DFT results

RPBE on rescaled r2SCAN geometries predicts that diffusion of interstitial fluorine in B2Nb in P6/mmm (remark: not checked against measurements; the real crystal is probably full of vacancies, unlike this ideal one) has a migration energy Em within the (001) plane excluding ZPE of 0.40 eV and a migration energy Em within the (001) plane including r2SCAN ZPE of 0.38 eV.
r2SCAN+rVV10 on rescaled r2SCAN geometries gives diffusion of interstitial phosphorus in Al3Ru2 in I4/mmm (remark: not checked against measurements) a migration energy Em within the (001) plane excluding ZPE of 1.24 eV and a migration energy Em within the (001) plane including r2SCAN ZPE of 1.22 eV.
RPBE on rescaled r2SCAN geometries predicts that Ar migration by the interstitial mechanism in Ti in P63/mmc (remark: not checked against measurements) has a migration energy Em within the (001) plane excluding ZPE of 0.75 eV and a migration energy Em within the (001) plane including r2SCAN ZPE of 0.73 eV.
r2SCAN+rVV10 on rescaled r2SCAN geometries predicts that diffusion of interstitial helium in NTa2 in P-31m (remark: not checked against measurements; reaching this path from the most stable site may cost more) has a migration energy Em within the (001) plane excluding ZPE of 0.36 eV and a migration energy Em within the (001) plane including r2SCAN ZPE of 0.32 eV.